DFT results

a-In-Zn-O (cation ratio In:Zn = 1:1), O atom (bonded to 3 In and 1 Zn; 2.08 Å from the defect) at interstitial H (charge -1; as a hydroxyl; nearest metals Zn at 2.7 Å, In at 2.7 Å, In at 2.8 Å, Zn at 2.8 Å and In at 3.0 Å) / r2SCAN (remark: such values missed their lab check; a learned potential made the glass; it may ionize in a larger cell; metals trap two of the electrons, and in HSE06 such forms are almost never as stable as charge +1; includes a lasting rearrangement of the glass) / ¹⁷O quadrupolar coupling constant C_Q 1.90 MHz / quadrupolar asymmetry parameter η$_{Q}$ 0.51
amorphous In-Ga-Zn oxide (In:Ga:Zn = 1:2:1), O atom (bonded to 2 Ga and 1 Zn at 1.82 to 2.00 Å), defect-free, quenched sample 4 / HSE06 on r2SCAN geometries (remark: such values missed their lab check; a learned potential made the glass) / ¹⁷O quadrupolar coupling constant C_Q 5.45 MHz
a-InGaZnO$_{4}$ (cooling rate 270 K/ps), O atom (bonded to 2 In and 2 Zn at 1.97 to 2.16 Å), melt-quench model no. 4, without defects / r2SCAN with semicore states (remark: such values missed their lab check; a learned potential made the glass) / ¹⁷O quadrupolar coupling constant C_Q -1.88 MHz
amorphous In-Ga-Zn oxide (In:Ga:Zn = 2:1:1), O atom (bonded to 3 In and 1 Zn; to 3 In without the defect; 2.88 Å from the defect) at interstitial H (charge -1; as H on metal; nearest metals Zn at 1.7 Å, In at 1.9 Å, In at 2.6 Å, Zn at 2.7 Å and In at 3.0 Å) / r2SCAN (remark: such values missed their lab check; a learned potential made the glass; usually not the lowest form at this charge) / ¹⁷O quadrupolar coupling constant C_Q 3.69 MHz / quadrupolar asymmetry parameter η$_{Q}$ 0.79